Computed values

A Cr atom (bonded to 6 C, and to 3 Ru of the surface) of intact adsorbed Cr(CO)6 on uncovered (0001) face of ruthenium (adsorbed at an areal density of 0.99/nm²) was studied in RPBE ΔSCF on r²SCAN+rVV10 geometries (remark: its lab check passed, but had no case like this; its calibration, in a metal, may not carry over; at best metastable, as a reacted form is lower; less sure for a transition metal in a compound), where its Cr 2p3/2 binding energy (referenced to the Fermi level, calibrated to one measured line) equals 574.37 eV.
A Cr atom (in CrHO3; bonded to 3 O, and to O of the surface) of the adsorbed product of the step O-CrO2Cl* + H2O → O-CrO2(OH)* + HCl (earlier: CrO2Cl2 binds at O-H and loses Cl as HCl) on α-cristobalite SiO$_{2}$(101) with 4.9 Q³ silanols/nm² (adsorbed at an areal density of 0.61/nm²) was studied in r²SCAN ΔSCF on r²SCAN+rVV10 geometries (remark: its lab check passed, but had no case like this; its calibration, in a metal, may not carry over; the product may have lower forms; less sure, as electrons probably drifted into a level that the hole pulls down; functionals disagree widely; less sure for a transition metal in a compound), where its BE(Cr 2p3/2) relative to E$_{vac}$ of the surface prior to adsorption (single-line experimental calibration) equals 585.73 eV.